Computed values

Within r2SCAN, ordered In0.75Al0.25N [Pm] ([100] axis strained uniaxially by +1%) is found to have a mean electron mass of 0.10 m_e.
Within PBE+D3(BJ), ordered MoS1.75Se0.25 [P3m1] (biaxial ε∥ = -0.5%, (0001) plane) is found to have a mean electron mass of 0.62 m_e.
ordered Mg0.25Zn0.75Se0.5Te0.5 [P3m1] ((0001) in-plane biaxial strain of +2.4%, no out-of-plane cell relaxation) was studied in PBEsol, where its mean electron mass equals 0.12 m_e.
Within PBEsol, Ca2F3Cl [R3m] is found to have a mean electron mass of 0.54 m_e.
Ge2SbAsTe5 [P3m1] ((0001) in-plane biaxial strain of +1.5%, no out-of-plane cell relaxation) was studied in rev-vdW-DF2 (remark: doubtful: the gap is so narrow that the bands may be inverted), where its mean electron mass equals 0.09 m_e.
Within rev-vdW-DF2, niobium oxytrichloride (NbOCl3) [P4_2/mnm] (at p = 3 GPa) is found to have a mean electron mass of 1.01 m_e.
PdRb2C2 [P-3m1] was studied in rSCAN, where its mean electron mass equals 0.45 m_e.
Within PBEsol, double perovskite cesium sodium yttrium chloride is found to have a mean electron mass of 1.36 m_e.
Within PBE, Li3PO4 [Pmn21] (on the lattice of Li3VO4) is found to have a mean electron mass of 0.61 m_e.
Ti2PbSrO6 [P4/mmm] (at p = 12 GPa) was studied in PBEsol (remark: doubtful), where its mean electron mass equals 0.57 m_e.
Within LDA, ScGe2SbTe5 [P3m1] (remark: doubtful: the gap is so narrow that the bands may be inverted) is found to have a mean electron mass of 0.43 m_e.
Within PBEsol, ordered Sn0.5Si0.5O2 [P2] ([100] axis strained uniaxially by +3%) is found to have a mean electron mass of 0.45 m_e.
Within r2SCAN, cubic perovskite sodium tantalate (remark: doubtful) is found to have a mean electron mass of 0.42 m_e.
Within r2SCAN, ZrIn2PbO6 [R32] is found to have a mean electron mass of 0.86 m_e.
Pb6S5Se [P-3m1] ((0001) in-plane biaxial strain of +4.5%, no out-of-plane cell relaxation) was studied in revPBE, where its mean electron mass equals 0.18 m_e.
ordered CuGa0.5Al0.5O2 [P-3m1] was studied in PBEsol, where its mean electron mass equals 0.54 m_e.